a free-standing (001) film of 6 cation layers cut from monoclinic (P21/c) HfO2, with 1 × (3 O replaced by 2 N) on each face per 26 Å² cell by r2SCAN+rVV10 (remark: not checked against measurements; the k-mesh can miss a band edge) => ionisation potential averaged over the two faces 6.87 eV, mean of the top- and bottom-surface EAs 3.22 eV, theoretical electronic band gap (counting any surface states) 3.65 eV
free-standing Hf0.5Zr0.5O2 slab (parent phase: polar orthorhombic Pca21, orientation: (100), cation layers: 8), polar along c, Hf and Zr ordered in alternate layers, after adsorption of 2 H2O on each face of the 26 Å² cell by HSE06 on r2SCAN+rVV10 geometries (remark: not checked against measurements; sensitive to the arrangement of H; the k-mesh can miss a band edge) => ionization potential of the positively poled surface 6.76 eV, ionisation energy I of the surface with negative bound charge 7.20 eV, electron affinity χ of the positively poled surface 1.18 eV, electron affinity (negative polarization face) 1.63 eV, theoretical electronic band gap (counting any surface states) 5.57 eV
a free-standing (112) film of 8 cation layers cut from tetragonal (P42/nmc) ZrO2, indexed on a 3.6 × 3.6 × 5.2 Å cell, at +1.5% biaxial strain, bare by HSE06 on r2SCAN+rVV10 geometries (remark: this method missed its lab check; it may have no barrier to the lower form; only metastable; the k-mesh can miss a band edge) => bulk-referenced ionization potential (average of the two surfaces) 7.72 eV